Simulation summary

compound, functional, remark, "surface-diffusion hop rate per path, lowest-barrier direction, 25 °C [s⁻¹]", "surface-diffusion hop rate per path, lowest-barrier direction, 100 °C [s⁻¹]", "surface-diffusion hop rate per path, lowest-barrier direction, 250 °C [s⁻¹]", "surface-diffusion hop rate per path, lowest-barrier direction, 400 °C [s⁻¹]"
single Co adatom on Al(111) with Bi in a quarter of its top layer, transition-state theory on r²SCAN+rVV10, "not checked against measurements; the search for paths was incomplete; a lower route may have been missed; the adatom is metastable, as it's lower once it enters or rearranges the surface; the adatom is partly embedded, or the surface buckles under it; the added element's arrangement is assumed; the prefactor is assumed, and may be tenfold off", 24000, 1.5e+06, 1.7e+08, 2.6e+09